{"compound": "TaNb5S6", "space_group": "P-31m", "method": "r²SCAN", "theoretical electronic band gap [eV]": 0.00}
{"compound": "Mn2FeAl3", "space_group": "P4/mmm", "system": "+6.75% shear strain between [001] and [110]", "method": "GGA-PBEsol", "remark": "without LO-TO splitting", "maximum zone-center phonon frequency (no LO-TO splitting) [cm^-1]": 401}
{"compound": "W2NbC2Si", "space_group": "Amm2", "method": "GGA-PBEsol", "volume [Å³ per atom]": 12.4}
{"compound": "zinc blende gallium(III) antimonide", "space_group": "F-43m, cubic", "method": "HSE", "theoretical direct band gap [eV]": 0.681, "measured": "band gap = 0.72 eV (sphalerite, at Γ)"}
{"compound": "Sn2SiC", "space_group": "Cm, monoclinic", "method": "GAM", "volume [Å³ per atom]": 22.4}
{"compound": "LiMgHgBi", "space_group": "F-43m, cubic", "method": "r²SCAN+D3(BJ)", "remark": "doubtful: it includes the strain energy of another functional's geometry", "E_form [eV per atom]": -0.35}
{"compound": "SbAlB2P4", "space_group": "Pm, monoclinic", "method": "GGA-PBEsol", "E_form [eV per atom]": 0.08}
{"compound": "Ag2ZnGeTe4", "space_group": "I-4, tetragonal", "system": "under +2.4% shear between [100] and [001]", "method": "r²SCAN", "⟨d_NN⟩ [Å]": 2.665, "shortest Zn–X distance (X in the first shell) [Å]": 2.637, "longest Zn–neighbour distance in the first coordination sphere [Å]": 2.655}